According to r²SCAN+rVV10, a neutral O vacancy in calcite CCaO3 in R-3c (40-atom supercell, referenced to the pure elements) (remark: doubtful: it includes the strain energy of another functional's geometry) has an E_form of 5.11 eV.
According to r²SCAN+rVV10, the Al2CO(11-20) surface in P-6m2 (film 3.5 angstroms in thickness) has a conduction band minimum below the vacuum level of 3.21 eV.